Simulation summary

crystal & symmetry & functional & absorption cross section per unit volume of a small sphere in water from 400 to 700 nm [μm²/μm³] & absorption cross section per unit volume of a small sphere in water from 700 to 1350 nm [μm²/μm³] \\
\hline
Cu5ScY4 & P4/mmm, No. 123 & r2SCAN meta-GGA & 30 & 6.5 \\